First-principles data

| formula | symmetry | system | method | calculated Eg [eV] |
|---|---|---|---|---|
| hexagonal KNbTe2 | P63/mmc, hexagonal | - | LDA | 0.55 |
| monoclinic RbK2InCl4 | P2/m, monoclinic | +1.5% biaxial strain parallel to (001), zero out-of-plane strain | HISS | 4.63 |